DFT results

According to DFT (r2SCAN), CrBO4 (I-4) has a mean electron effective mass of 4.62 electron masses.

According to DFT-PBEsol, Na2ScBiSe2S2 (P2/m, no. 10) has a volume of 23 Å³ per atom.

According to DFT-PBEsol, Ni4AuSn (C2/m, no. 12) (keeping the Ni4CuSn lattice) (remark: doubtful: the average over energy may be far from the value at the Fermi level itself, and can even change the other way) has a density of states within about 0.2 eV of the Fermi level of 0.804 states/eV per atom.

According to DFT (LDA), Mo3Hg (Pm-3n) has a volume of 16 Å³ per atom.

At the DFT (r2SCAN) level, Mg2FeIr4Ge3 (P-4m2, no. 115) shows a volume of 17 Å³ per atom.

According to hybrid DFT (HSE06), V4Pd (Fmmm, no. 69) (P = 12 GPa) has a volume of 13 Å³ per atom.

According to PBEsol+SOC, CaCuFeGe2 (I-4m2) (+2.4% biaxial strain in the (001) plane) (remark: not the ground state) has a net magnetic moment of 0.4 μB per atom.

According to hybrid DFT (HSE06), Y2AuZn (Fm-3m, no. 225) (remark: doubtful: it includes the strain energy of another functional's geometry) has a formation energy of -0.6 eV per atom.

According to DFT (r2SCAN), Ca6SnSiO2 (P4/mmm, no. 123) has a shear modulus (Hill average) of 52.71 GPa, a Young's modulus (Hill average) of 123.7 GPa, an elastic constant C11 of 135.1 GPa, an elastic constant C12 of 24.99 GPa and an elastic constant C13 of 29.07 GPa.

At the revTPSS level, Sc2MnAgC (P4/mmm) shows a volume of 16 Å³ per atom.

At the N12 level, Rh5Pt4 (I4/mmm) (remark: doubtful: it includes the strain energy of another functional's geometry) shows a formation energy of 0.0 eV per atom.

At the hybrid DFT (HSE06) level, Li4IrO4 (I4/m) (remark: not the ground state) shows a shear modulus (Hill average) of 31.48 GPa, a Young's modulus (Hill average) of 81.88 GPa, an elastic constant C11 of 93.64 GPa, an elastic constant C12 of 47.60 GPa, an elastic constant C13 of 58.02 GPa and an elastic constant C33 of 105.1 GPa.